Simulation summary

Q: What does scalar-relativistic ωB97M-V give for an isolated neutral Se–In atom pair (pair energy minus the sum of the isolated-atom energies, lowest state found) (remark: not checked against measurements; the basis may hold a barely bound electron too tightly)?
A: The pair interaction energy at an interatomic distance of 0.4 Å is 4801.9 eV.

Task: estimate the LAK on r²SCAN geometries result for an In atom (bonded to 5 O; 2.75 Å from the defect) at interstitial H (charge +1; as a hydroxyl; nearest metals In at 2.6 Å, Zn at 2.6 Å, Ga at 2.7 Å, In at 2.8 Å and Zn at 2.8 Å) in low-density a-InGaZnO₄ model with ρ = 5.24 g·cm⁻³ (remark: such values missed their lab check, which had only other elements; a learned potential made the glass).
Answer: ¹¹⁵In quadrupolar coupling constant C_Q -204 MHz

Q: What does PBEsol + SOC + Landauer transport give for the Σ33 (441)[1-10] symmetric tilt grain boundary in CsCl-type IrAl (remark: the same calculation in r2SCAN missed its lab check on pure metals' clean boundaries; may not be converged)?
A: The resistance-area product is 8.27 fΩ m², the average probability of electron reflection is 71.7 % and the Landauer conductance per unit area is 0.08665 ×10¹⁵ S/m².

Task: estimate the ωB97M-V//r²SCAN+rVV10 result for the etch step (*O)SiF3 + HF(g) → *OH + SiF4(g) (HF breaking the last Si-O back bond, with a neighbouring group of the surface as the proton's relay; once the site has reacted with 1 HF) on amorphous SiO₂ surface bearing 4.1 OH per square nanometre (Si site with initial d(Si–F) = 1.56, 1.57, 1.57 Å and d(Si–O) = 1.59 Å, 1.45 nm² supercell) (remark: r2SCAN+rVV10 missed its lab check on barriers; a higher saddle may lie on the way; a lower path may exist; one patch of a glass that a learned potential made; one site of one small amorphous model; the saddle covers only a later part of the step; the surface is metastable, as it has a lower form).
Answer: intrinsic barrier from the adsorbed state 2.42 eV and TS energy relative to separated reactants 1.74 eV

Task: estimate the DFT (r2SCAN) result for the point defect C_Al in AlAs (q = +1).
Answer: d_C–As (4 nearest As) 2.12 Å and radial force constant k_r between C and each of its 4 nearest As neighbours 3.9 eV/Å²

Q: What does DFT (r2SCAN) give for Co on Hf's site in HfZrO4 in Pc (net spin 5 μB at charge 0 and 4 μB at charge -1) (remark: the same atoms are lower as another defect; the spin is unsure; such values missed their lab check)?
A: The emission linewidth at 0 K for electron capture by the 0 charge state is 0.47 eV.

Q: What does transition-state theory on rev-vdW-DF2//r²SCAN+rVV10 give for the reaction Ga(C2H5)2* → GaC2H5* + H* + C2H4(g) (β-hydride elimination; the group's β H atom goes to a surface Si atom that is three or more bonds from its site) at the two atoms of one dimer (Si-Ga(C2H5)2 and Si-H) on Si(001)-(2×1), bare except at the reaction site (lateral cell area of 2.36 nm²) (remark: not checked against measurements; the surface rearranged as it relaxed)?
A: The log10 k (s⁻¹) for barrier crossing from the initial state of the path, 400 °C is 9.8, the log10 k (s⁻¹) for barrier crossing from the initial state of the path, 600 °C is 10.4, the log10 k (s⁻¹) for barrier crossing from the initial state of the path, 800 °C is 10.8 and the log10 k (s⁻¹) for barrier crossing from the initial state of the path, 1000 °C is 11.1.

Task: estimate the rev-vdW-DF2 result for the WBr₄/W(110) adsorption system (remark: this method missed its lab check on binding energies; some starts fell apart, so it may be short-lived).
Answer: harmonic free energy of adsorption at 10 Pa and 200 °C -4.40 eV, harmonic free energy of adsorption at 10 Pa and 300 °C -4.11 eV and harmonic free energy of adsorption at 10 Pa and 400 °C -3.81 eV

Q: What does harmonic transition-state theory on rev-vdW-DF2 give for the reaction Si2* → 2 Si* on Si-terminated tetragonal WSi2(112) (remark: this method missed its lab check on barriers; the surface itself rearranges; the saddle has no imaginary mode on a rigid slab)?
A: The log10(k_f/s⁻¹) at 200 °C is 10.4, the log10(k_f/s⁻¹) at 300 °C is 10.8 and the log10(k_f/s⁻¹) at 400 °C is 11.1.

Q: What does DFT (r2SCAN) give for Al at the Mo Σ3 (111) symmetric tilt GB with [11̄0] tilt axis (bcc) (substitutional at the most compressed Mo site, one solute per 0.69 nm²) (remark: this method missed its lab check)?
A: The solute segregation energy, referenced to a substitutional site in bulk Mo (negative values favour segregation) is -0.17 eV.

Q: What does RPBE + harmonic transition-state theory on rescaled r²SCAN geometries and vibrations give for interstitial N diffusion in Nb in No. 229 (N₂ pressure of 1 bar, dilute limit assumed, compound phases excluded) (remark: the same calculation in r2SCAN missed its lab check on diffusivities; beyond the dilute limit, so only a formal value)?
A: The log10 permeability in atoms/(m·s) at 100 °C is 28.5, the log10 permeability in atoms/(m·s) at 400 °C is 23.9 and the log10 permeability in atoms/(m·s) at 800 °C is 21.8.

Task: estimate the vdW-DF2 result for BCl₃/Ir(111), clean surface (molecular adsorbate, areal density 0.98 nm⁻²) (remark: at best metastable, as a reacted form is lower in r2SCAN+rVV10).
Answer: shortest adsorbate–surface B–Ir distance 2.16 Å

Task: estimate the r²SCAN on HSE06 geometries result for Ge on Al's site next to interstitial H in α-Al2O3 in R-3c (charge +1, spin 1/2, about C1 symmetry, nucleus: H with 1 O at 0.99 Å, part of the defect, 3.37 Å from the atom with the most spin) (remark: this charge is never the stable one).
Answer: isotropic component of the ¹H hyperfine tensor 42.6 MHz, ¹H anisotropic hyperfine constant b (A∥ = a + 2b) 2.47 MHz and spin-up minus spin-down electron count in the atom's Voronoi cell 0.014 electrons

Task: estimate the DFT (r2SCAN) result for an In atom (neighbours O at 2.15, 2.15, 2.16, 2.18, 2.20 and 2.25 Å; nearest metal Ga at 3.14 Å; 2.71 Å from the defect) at interstitial H (charge +1; as a hydroxyl; nearest metals Zn at 2.2 Å, Zn at 2.3 Å, In at 2.7 Å, In at 2.7 Å and In at 2.8 Å) in amorphous indium gallium zinc oxide with an atomic ratio of In:Ga:Zn = 4:1:1 (remark: such values missed their lab check, which had only other elements; a learned potential made the glass; includes a lasting rearrangement of the glass).
Answer: ¹¹⁵In quadrupolar coupling constant C_Q 85 MHz and electric field gradient asymmetry parameter 0.56

Task: estimate the DFT (r2SCAN) result for a Ti atom (bonded to 5 N at 2.05 to 2.13 Å; 2.2 Å from the defect's centre; 2.0 Å into the electrode from the electrode's outer plane) at an N vacancy (4.3 Å into the electrode from the electrode's outer plane) in a stack of sandwich of non-crystalline HfO₂ between TiN(001) slabs (oxygen content raised by 5.2 atoms per nm²) (remark: one small model of the interface; the stack has a lower, rebuilt form; includes a wider rearrangement of the stack).
Answer: ground-state atoms-in-molecules (AIM) charge on Ti 1.66 e

Task: estimate the r²SCAN on HSE06 geometries result for N on Si's site in beta-Si3N4 in P63/m (charge 0, spin 1/2, about C1 symmetry, nucleus: Si with 4 N at 1.72 to 1.79 Å, 2.76 Å from the atom with the most spin) (remark: the isotropic part lacks core polarization).
Answer: ²⁹Si Fermi contact term -5.18 MHz and ²⁹Si anisotropic HFCC A_aniso (A∥ = A_iso + 2A_aniso) -1.54 MHz

Q: What does DFT (r2SCAN) give for body-centered cubic Mg (at the r2SCAN equilibrium geometry) (remark: the lattice has imaginary phonons at 295 K in one or more functionals)?
A: The average Fermi velocity is 12.7 ×10⁵ m/s.

Task: estimate the RPBE at r²SCAN's lattice result for the Fᵢ-Hᵢ complex in monoclinic HfO₂ (charge state +1, C1 symmetry).
Answer: bond length r(H–O) in the defect centre 0.978 Å, H...O separation between the hydrogen of the defect and the closest acceptor it points towards 1.868 Å and minimum F-O bond distance at the defect site 2.186 Å

Q: What does DFT (LDA) give for wurtzite Al0.83Sc0.17N with Y on 2.08% of the cation sites (stress-free, one quasi-random Al39Sc8YN48 cell, single domain) (remark: not checked against measurements)?
A: The elastic stiffness constant C11 is 335 GPa, the elastic stiffness constant C12 is 150 GPa, the elastic stiffness constant C13 is 132 GPa, the elastic stiffness constant C33 is 263 GPa and the elastic stiffness constant C44 is 100 GPa.

Task: estimate the optB88-vdW//rev-vdW-DF2 result for the surface reaction AlH₃F_ads → AlH₂F_ads + H_ads on RhAl(110), Al/Rh termination (remark: the same calculation in rev-vdW-DF2 missed its lab check).
Answer: reaction barrier measured from the adsorbed reactant 0.07 eV

Q: What does optB88-vdW//rev-vdW-DF2 give for the decomposition of adsorbed SiH₂N(C(CH₃)(NCH₃))(CH₃) to adsorbed N,N'-dimethylacetamidinate and adsorbed SiH₂ over Ru(101̄5) (Me-amd: N,N'-dimethylacetamidinate) (remark: the same calculation in rev-vdW-DF2 missed its lab check; further bonds break past the saddle)?
A: The reaction barrier measured from the adsorbed reactant is 0.18 eV.

Q: What does binary-encounter-Bethe (BEB) theory on Hartree-Fock orbitals with an ωB97M-V threshold give for gaseous SbHCl2 (name: dichlorohydridoantimony) (remark: not checked against measurements)?
A: The total electron ionization (EI) cross-section maximum is 10.8 Å² and the position of the maximum in the electron ionisation cross-section is 64 eV.

Q: What does r²SCAN+rVV10 on rescaled r²SCAN geometries give for interstitial B in Al in Fm-3m (under 1 bar each of B2H6 and H2, if no compound forms) (remark: the same calculation in r2SCAN missed its lab check on heats of solution; beyond the dilute limit, so only a formal value)?
A: The common logarithm of the equilibrium B-to-host atom ratio in solid solution at 800 °C is -1.1.

Q: What does r²SCAN with semicore states give for an In atom (bonded to 6 O at 2.16 to 2.30 Å) in amorphous-phase In₂O₃ (quenched sample no. 1, free of defects) (remark: such values missed their lab check, which had only other elements; a learned potential made the glass)?
A: The ¹¹⁵In quadrupolar coupling constant C_Q is -143 MHz.